DFT results

1. PdSnS (space group P2$_{1}$3, #198), (001) surface plane, 9.2 Å film: SCAN+rVV10 VBM depth below vacuum 5.2 eV
2. MgMnBi2S4Br2 (space group C2/m), (100) surface, 12.5 Å film: r²SCAN (remark: not the ground state) VBM depth below vacuum 4.6 eV
3. RbScGeCl6(11-20) (space group P312), film thickness 10.0 Å: r²SCAN VBM depth below vacuum 7.0 eV
4. InPS$_{2}$Se$_{2}$ (space group C2, #5), (100) surface plane, 11.8 Å film: HSE VBM depth below vacuum 6.6 eV